First-principles data

1. MgCo<sub>6</sub>GaC<sub>2</sub> in Fm-3m, neutral Vac<sub>C</sub>, simulation box of 40 atoms: DFT-HSE06 D(E) averaged from about 0.4 eV below to about 0.4 eV above E<sub>F</sub> 0.320 states/eV per atom, spin polarisation in the vicinity of the Fermi level -29.86 %, net magnetic moment of the simulation cell (spin only) 31.45 μ_B, maximum atom-resolved spin moment 1.780 μ_B
2. Ca<sub>2</sub>PtAl<sub>3</sub> in R-3m: r2SCAN+SOC D(E) averaged from about 0.4 eV below to about 0.4 eV above E<sub>F</sub> 0.413 states/eV per atom
3. InGa<sub>3</sub>Al<sub>3</sub>Sb<sub>7</sub> in Imm2, neutral Vac<sub>Ga</sub> (site 1 of 3), simulation box of 28 atoms: DFT-HSE06 (remark: doubtful: the run may have ended in a false, metastable or unconverged electronic or spin state) computed largest E<sub>g</sub> near the Fermi energy 0.658 eV
4. MoP2 in Cmc21, In substituting for Mo, 12.5% In: DFT-r2SCAN lattice constant a 3.238 Å, unit-cell parameter b 11.28 Å, length of lattice vector c 5.041 Å, ⟨d<sub>NN</sub>⟩ (dopant site, 7-fold coordination) 2.694 Å, lattice volume change on a per-atom basis 3.970 %